{"formula": "amorphous multicomponent oxide with In, Ga and Zn cations in a mole ratio of 2:1:1", "case": "In atom (bonded to 5 O; to 6 O without the defect; 2.56 Å from the defect) at an O vacancy (charge 0; the missing O was bonded to 4 In; nearest metals In at 1.9 Å, In at 2.2 Å, In at 2.6 Å, In at 2.7 Å and Zn at 3.2 Å)", "xc": "DFT (r2SCAN)", "remark": "not checked against measurements; a learned potential made the glass; with the core hole its sign may differ", "initial-state In 1s core-level binding energy shift relative to the In average in the defect-free film [eV]": 0.07, "defect-induced initial-state shift in the In 1s binding energy of the same atom [eV]": 0.25}
{"formula": "amorphous multicomponent oxide with In, Ga and Zn cations in a mole ratio of 3:1:1", "case": "In atom (bonded to 5 O; 2.71 Å from the defect) at an O vacancy (charge +2; the missing O was bonded to 3 In; nearest metals In at 2.2 Å, In at 2.2 Å, In at 2.7 Å, In at 3.4 Å and In at 3.6 Å)", "xc": "DFT (r2SCAN)", "remark": "not checked against measurements; a learned potential made the glass; includes a lasting rearrangement of the glass; without the cell's charged background, about 0.2 eV higher per unit of positive charge; with the core hole its sign may differ", "initial-state In 1s core-level binding energy shift relative to the In average in the defect-free film [eV]": 0.40, "defect-induced initial-state shift in the In 1s binding energy of the same atom [eV]": 0.33}
{"formula": "amorphous multicomponent oxide with In, Ga and Zn cations in a mole ratio of 4:2:3", "case": "In atom (bonded to 4 O and 1 H; to 6 O without the defect; 2.16 Å from the defect) at an O vacancy holding two H (charge +2; as one H on metal and a hydroxyl; the missing O was bonded to 4 In; nearest metals In at 2.1 Å, In at 2.3 Å, In at 2.6 Å, In at 2.6 Å and In at 3.3 Å)", "xc": "DFT (r2SCAN)", "remark": "not checked against measurements; a learned potential made the glass; without the cell's charged background, about 0.2 eV higher per unit of positive charge; with the core hole its sign may differ", "initial-state In 1s core-level binding energy shift relative to the In average in the defect-free film [eV]": 0.05, "defect-induced initial-state shift in the In 1s binding energy of the same atom [eV]": 0.80}
{"formula": "In₂O₃ in the amorphous state", "case": "In atom (bonded to 5 O and 1 H; to 5 O without the defect; 2.02 Å from the defect) at interstitial H (charge -1; as H on metal; nearest metals In at 1.9 Å, In at 2.0 Å, In at 2.8 Å, In at 2.8 Å and In at 3.1 Å)", "xc": "DFT (r2SCAN)", "remark": "not checked against measurements; a learned potential made the glass; usually not the lowest form at this charge; includes a lasting rearrangement of the glass; without the cell's charged background, about 0.2 eV higher per unit of positive charge; with the core hole its sign may differ", "initial-state In 1s core-level binding energy shift relative to the In average in the defect-free film [eV]": -0.08, "defect-induced initial-state shift in the In 1s binding energy of the same atom [eV]": -0.08}
{"formula": "amorphous In-Ga-O with In:Ga = 3:1", "case": "In atom (neighbours O at 2.17, 2.19, 2.22, 2.23, 2.23, 2.41 and 2.44 Å; nearest metal In at 3.26 Å; 2.81 Å from the defect) at interstitial H (charge +1; as a hydroxyl; nearest metals In at 2.7 Å, In at 2.8 Å, In at 2.8 Å, Ga at 3.0 Å and In at 3.2 Å)", "xc": "DFT (r2SCAN)", "remark": "not checked against measurements; a learned potential made the glass; includes a lasting rearrangement of the glass; without the cell's charged background, about 0.2 eV higher per unit of positive charge; with the core hole its sign may differ", "initial-state In 1s core-level binding energy shift relative to the In average in the defect-free film [eV]": -0.02, "defect-induced initial-state shift in the In 1s binding energy of the same atom [eV]": 0.19}
{"formula": "amorphous phase of InGaZnO₄ (270 K/ps quench)", "case": "In atom (bonded to 5 O; to 6 O without the defect; 2.98 Å from the defect) at interstitial H (charge +1; as a hydroxyl; nearest metals Zn at 2.3 Å, In at 2.6 Å, Ga at 2.6 Å, Zn at 2.7 Å and In at 3.0 Å)", "xc": "DFT (r2SCAN)", "remark": "not checked against measurements; a learned potential made the glass; without the cell's charged background, about 0.2 eV higher per unit of positive charge; with the core hole its sign may differ", "initial-state In 1s core-level binding energy shift relative to the In average in the defect-free film [eV]": 0.44, "defect-induced initial-state shift in the In 1s binding energy of the same atom [eV]": 0.22}
{"formula": "amorphous In-Ga-Zn oxide (In:Ga:Zn = 2:2:1)", "case": "In atom (with a share of the trapped electrons; neighbours O at 2.21, 2.21 and 2.26 Å; nearest metal In at 3.15 Å; 3.88 Å from the defect) at interstitial H (charge -1; as a hydroxyl; nearest metals In at 2.6 Å, In at 2.6 Å, In at 2.8 Å, Zn at 3.1 Å and In at 3.2 Å)", "xc": "DFT (r2SCAN)", "remark": "not checked against measurements; a learned potential made the glass; metals trap two of the electrons, and in HSE06 such forms are almost never as stable as charge +1; includes a lasting rearrangement of the glass; without the cell's charged background, about 0.2 eV higher per unit of positive charge; with the core hole its sign may differ", "initial-state In 1s core-level binding energy shift relative to the In average in the defect-free film [eV]": 0.44, "defect-induced initial-state shift in the In 1s binding energy of the same atom [eV]": 0.04}
{"formula": "amorphous multicomponent oxide with In, Ga and Zn cations in a mole ratio of 1:3:2", "case": "In atom (bonded to 4 O and 1 H; to 5 O without the defect; 1.83 Å from the defect) at an O vacancy holding one H (charge -1; as H on metal; the missing O was bonded to 2 In, 1 Ga and 1 Zn; nearest metals Ga at 1.8 Å, In at 1.9 Å, Zn at 2.6 Å, In at 3.0 Å and Ga at 3.6 Å)", "xc": "DFT (r2SCAN)", "remark": "not checked against measurements; a learned potential made the glass; it may ionize in a larger cell; metals trap two of the electrons, and in HSE06 such forms are almost never as stable as charge +1; without the cell's charged background, about 0.2 eV higher per unit of positive charge; with the core hole its sign may differ", "initial-state In 1s core-level binding energy shift relative to the In average in the defect-free film [eV]": 0.82, "defect-induced initial-state shift in the In 1s binding energy of the same atom [eV]": 0.50}
{"formula": "amorphous multicomponent oxide with In, Ga and Zn cations in a mole ratio of 3:1:2", "case": "In atom (neighbours O at 2.06, 2.10, 2.11, 2.12 and 2.29 Å; nearest metal Ga at 3.06 Å; 2.41 Å from the defect) at an O vacancy (charge +2; the missing O was bonded to 3 In and 1 Zn; nearest metals In at 2.4 Å, In at 2.5 Å, In at 2.6 Å, Zn at 2.8 Å and In at 3.5 Å)", "xc": "DFT (r2SCAN)", "remark": "not checked against measurements; a learned potential made the glass; without the cell's charged background, about 0.2 eV higher per unit of positive charge; with the core hole its sign may differ", "initial-state In 1s core-level binding energy shift relative to the In average in the defect-free film [eV]": -0.03, "defect-induced initial-state shift in the In 1s binding energy of the same atom [eV]": 0.52}
{"formula": "amorphous multicomponent oxide with In, Ga and Zn cations in a mole ratio of 10:1:1", "case": "In atom (neighbours O at 2.07, 2.09, 2.12, 2.18 and 2.22 Å; nearest metal Zn at 3.30 Å; 2.28 Å from the defect) at an O vacancy (charge +2; the missing O was bonded to 3 In and 1 Zn; nearest metals Zn at 2.1 Å, In at 2.2 Å, In at 2.3 Å, In at 2.3 Å and Ga at 3.4 Å)", "xc": "DFT (r2SCAN)", "remark": "not checked against measurements; a learned potential made the glass; without the cell's charged background, about 0.2 eV higher per unit of positive charge; with the core hole its sign may differ", "initial-state In 1s core-level binding energy shift relative to the In average in the defect-free film [eV]": 0.24, "defect-induced initial-state shift in the In 1s binding energy of the same atom [eV]": 0.49}
{"formula": "amorphous In-Ga-Zn oxide (In:Ga:Zn = 2:1:2)", "case": "In atom (with a share of the trapped electrons; neighbours O at 2.09, 2.16, 2.26 and 2.30 Å; nearest metal Ga at 2.59 Å; 3.62 Å from the defect) at an O vacancy holding one H (charge -1; as H on metal; the missing O was bonded to 2 Ga and 1 Zn; nearest metals Zn at 1.7 Å, Ga at 1.8 Å, Ga at 2.6 Å, Zn at 2.9 Å and In at 3.2 Å)", "xc": "DFT (r2SCAN)", "remark": "not checked against measurements; a learned potential made the glass; it may ionize in a larger cell; metals trap two of the electrons, and in HSE06 such forms are almost never as stable as charge +1; includes a lasting rearrangement of the glass; without the cell's charged background, about 0.2 eV higher per unit of positive charge; with the core hole its sign may differ", "initial-state In 1s core-level binding energy shift relative to the In average in the defect-free film [eV]": 0.17, "defect-induced initial-state shift in the In 1s binding energy of the same atom [eV]": -0.16}
{"formula": "amorphous In-Ga-Zn oxide (In:Ga:Zn = 1:1:2)", "case": "In atom (bonded to 6 O; 3.08 Å from the defect) at an O vacancy holding two H (charge 0; as two H on metals; the missing O was bonded to 1 In and 3 Zn; nearest metals Zn at 1.8 Å, In at 2.1 Å, Zn at 2.1 Å, Zn at 2.6 Å and Zn at 3.5 Å)", "xc": "DFT (r2SCAN)", "remark": "not checked against measurements; a learned potential made the glass; with the core hole its sign may differ", "initial-state In 1s core-level binding energy shift relative to the In average in the defect-free film [eV]": 0.09, "defect-induced initial-state shift in the In 1s binding energy of the same atom [eV]": 0.09}